{"formula": "fcc silver(111) on trigonal Sm₂O₂Se(011̄1)", "xc": "r2SCAN+rVV10 with HSE06 band edges", "remark": "this method failed a lab check: a barrier's change between two metals on one substrate; 4f levels left out", "Schottky barrier Φ_n [eV]": 1.26, "Schottky barrier Φ_p [eV]": 1.71}
{"formula": "hexagonal gallium(II) sulfide (0001)/cubic boron phosphide (110) interface", "xc": "r2SCAN+rVV10 with HSE06 band edges", "barrier height for holes going from the film to the substrate [eV]": -0.0949, "barrier height for electrons going from the substrate to the film [eV]": 0.232}
{"formula": "cubic Pd₃Sn(111)/rhombohedral ZnPtF₆(011̄2) junction", "xc": "r2SCAN+rVV10", "remark": "this method failed a lab check: work of separation", "work of interfacial separation [J/m^2]": 0.574}
{"formula": "B2 VTc(110)/cubic indium oxide (110) junction", "xc": "r2SCAN+rVV10", "remark": "this method failed a lab check: work of separation", "work of interfacial separation [J/m^2]": 3.02}
{"formula": "fcc platinum(100) on hexagonal copper aluminum oxide (101̄0)", "xc": "r2SCAN+rVV10 with HSE06 band edges", "remark": "this method failed a lab check: a barrier's change between two metals on one substrate", "Schottky barrier Φ_n [eV]": 1.92, "Schottky barrier Φ_p [eV]": 1.58}
{"formula": "junction between In₀.₅₆₂₅Al₀.₄₃₇₅As and GaAs₀.₁₈₇₅Sb₀.₈₁₂₅, pseudomorphic on InP(110)", "xc": "HSE06 with spin–orbit coupling", "barrier height for electrons going from the first layer to the second layer [eV]": 0.267, "barrier height for holes going from the first layer to the second layer [eV]": -0.941, "computed bandgap of the first layer [eV]": 1.30, "computed bandgap of the second layer [eV]": 0.625}
{"formula": "hexagonal zirconium(101̄1)/η′-Cu₆Sn₅(110) junction", "xc": "r2SCAN+rVV10", "work of interfacial separation [J/m^2]": 3.07, "minimum distance across the interface d_min [angstrom]": 2.62, "work function of the film minus that of the substrate [eV]": -0.372}
{"formula": "Cd₃W in contact with alumina", "xc": "r2SCAN with HSE06 band edges", "remark": "a learned potential made the glass; doubtful", "Schottky barrier Φ_p [eV]": 4.55}
{"formula": "cubic strontium titanate (100)/monoclinic lithium orthotantalate (001) interface", "xc": "r2SCAN+rVV10 with HSE06 band edges", "barrier height for holes going from the film to the substrate [eV]": 0.904, "barrier height for electrons going from the substrate to the film [eV]": -1.92}
{"formula": "orthorhombic SrNbO₃(010)/Heusler Co₂MnGe(100) junction", "xc": "r2SCAN+rVV10", "work of interfacial separation [J/m^2]": 1.90, "minimum distance across the interface d_min [angstrom]": 2.04, "work function of the film minus that of the substrate [eV]": -1.87}
{"formula": "orthorhombic Sr₃P₄(010)/rhombohedral Ba₃W₂O₉(112̄3) interface", "xc": "r2SCAN+rVV10 with HSE06 band edges", "barrier height for holes going from the film to the substrate [eV]": 4.02, "barrier height for electrons going from the substrate to the film [eV]": 0.599}
{"formula": "calcium in contact with silica", "xc": "r2SCAN", "remark": "a learned potential made the glass", "Φ_m,eff [eV]": 3.02, "work function of the separated electrode [eV]": 2.77}
{"formula": "SrNi₂As₂", "sg": "I4/mmm, #139", "xc": "PBEsol", "enthalpy of formation [eV/atom]": -0.7}
{"formula": "Pt(111) on ZrO2(100) (polar orthorhombic hafnia structure)", "xc": "r2SCAN+rVV10 with HSE06 band edges", "Schottky barrier Φ_n [eV]": 2.03}
{"formula": "SnBi₂Te₄ bilayer", "xc": "r2SCAN+rVV10", "remark": "this method failed a lab check: work of separation", "interlayer separation energy [J/m^2]": 0.309}
{"formula": "cubic YPd₃(110)/cubic boron phosphide (110) junction", "xc": "r2SCAN+rVV10", "minimum distance across the interface d_min [angstrom]": 2.18, "dipole potential step across the interface [eV]": -1.00}
{"formula": "α-Pt₂Si(101)/trigonal CaMg₂Sb₂(0001) junction", "xc": "r2SCAN+rVV10", "minimum distance across the interface d_min [angstrom]": 2.51, "dipole potential step across the interface [eV]": 1.38}
{"formula": "2D heterostructure WSi₂N₄/BiBrTe", "xc": "r2SCAN+rVV10", "binding energy per unit area [meV/Å^2]": 14.7, "vertical distance between the layers [angstrom]": 3.52, "interlayer dipole step [eV]": -0.132}
{"formula": "tetragonal strontium tungstate (001)/trigonal silicon nitride (101̄0) junction", "xc": "r2SCAN+rVV10", "work of interfacial separation [J/m^2]": 1.42, "minimum distance across the interface d_min [angstrom]": 1.66, "dipole potential step across the interface [eV]": -1.27}
{"formula": "fluorite calcium fluoride (111)/orthorhombic barium titanate (100) junction, coincidence cell 3", "xc": "r2SCAN+rVV10", "work of interfacial separation [J/m^2]": 0.834, "minimum distance across the interface d_min [angstrom]": 2.00, "dipole potential step across the interface [eV]": -0.0563}
{"formula": "orthorhombic barium germanate (001)/rock-salt magnesium oxide (100) interface", "xc": "r2SCAN+rVV10 with HSE06 band edges", "barrier height for holes going from the film to the substrate [eV]": -2.14, "barrier height for electrons going from the substrate to the film [eV]": -3.33}
{"formula": "Rb₂LaNb₂O₇Cl", "sg": "P4/mmm, #123", "xc": "r2SCAN", "magnetization M [μB/atom]": 0.0}
{"formula": "monolayer antimonene on ZrC(100)", "xc": "r2SCAN+rVV10 with HSE06 band edges", "remark": "the sheet didn't stay whole; this method failed a lab check: a barrier's change between two contacts, against spectra", "Schottky barrier Φ_n [eV]": 0.917, "Schottky barrier Φ_p [eV]": 0.552}
{"formula": "2D heterostructure zirconium diselenide/PtSSe", "xc": "r2SCAN+rVV10 with HSE06 band edges", "remark": "this method failed a lab check: barrier for holes", "barrier height for holes going from the bottom layer to the top layer [eV]": -0.0734}